DFT results

1. tetragonal PbBe$_{4}$SSe$_{4}$ (space group No. 119): DFT-PBEsol minimum optical phonon frequency ω$_{min}$ at the Γ point (imaginary modes negative) 15.36 cm^-1
2. monoclinic Sn$_{4}$PbGeSi$_{2}$ (space group No. 8): DFT (LDA) minimum optical phonon frequency ω$_{min}$ at the Γ point (imaginary modes negative) 28.87 cm^-1
3. rhombohedral ordered Ga$_{0.5}$Al$_{0.5}$N (space group No. 166): DFT-r2SCAN minimum optical phonon frequency ω$_{min}$ at the Γ point (imaginary modes negative) 191.4 cm^-1, lattice thermal conductivity at 300 K, averaged over x, y and z 20.92 W m⁻¹ K⁻¹, phonon thermal conductivity along the c-axis at 300 K 21.55 W m⁻¹ K⁻¹, average κ$_{L}$ at 300 K (isotopically pure) 21.09 W m⁻¹ K⁻¹
4. trigonal CsLiZnF$_{6}$ (space group No. 149), +3% shear deformation between [11$\bar{2}$0] and [1$\bar{1}$00]: PET-OMat-S (machine-learned potential) minimum optical phonon frequency ω$_{min}$ at the Γ point (imaginary modes negative) 39.85 cm^-1
5. tetragonal Co$_{2}$PdPt$_{5}$ (space group No. 139), uniaxially strained by +2.4% along [001]: DFT-r2SCAN minimum optical phonon frequency ω$_{min}$ at the Γ point (imaginary modes negative) 59.31 cm^-1
6. tetragonal FePtAl$_{2}$ (space group No. 123): EAM (force field) minimum optical phonon frequency ω$_{min}$ at the Γ point (imaginary modes negative) 108.1 cm^-1
7. tetragonal FePdCu$_{2}$ (space group No. 99), uniaxially strained by +1% along [100]: EAM (force field) minimum optical phonon frequency ω$_{min}$ at the Γ point (imaginary modes negative) 119.7 cm^-1
8. SeS (space group P1), +3% biaxial strain in the (010) plane, other dimensions held: r²SCAN+D3(BJ) (remark: doubtful: it relaxed to a cell whose proportions differ from the given one's by over 8%) minimum optical phonon frequency ω$_{min}$ at the Γ point (imaginary modes negative) 61.33 cm^-1
9. trigonal ReFePd (space group No. 156): DFT-PBEsol (remark: not the ground state; doubtful) minimum optical phonon frequency ω$_{min}$ at the Γ point (imaginary modes negative) 83.74 cm^-1
10. rocksaline MgMoN$_{2}$, +1.6% (11$\bar{2}$0) biaxial strain: DFT-PBEsol minimum optical phonon frequency ω$_{min}$ at the Γ point (imaginary modes negative) 112.7 cm^-1, lattice thermal conductivity at 300 K, averaged over x, y and z 45.44 W m⁻¹ K⁻¹, 300 K lattice thermal conductivity (LTC) transverse to the c axis 56.60 W m⁻¹ K⁻¹, phonon thermal conductivity along the c-axis at 300 K 23.11 W m⁻¹ K⁻¹, average κ$_{L}$ at 300 K (isotopically pure) 53.71 W m⁻¹ K⁻¹
11. rhombohedral ordered Mg$_{0.2}$Zn$_{0.8}$Se$_{0.6}$Te$_{0.4}$ (space group No. 160), -2% (0001) biaxial strain: DFT-PBEsol minimum optical phonon frequency ω$_{min}$ at the Γ point (imaginary modes negative) 23.97 cm^-1
12. orthorhombic niobium disilicide (NbSi$_{2}$) (space group No. 63), +1.2% (001) biaxial strain: DFT-HSE06 minimum optical phonon frequency ω$_{min}$ at the Γ point (imaginary modes negative) 100.8 cm^-1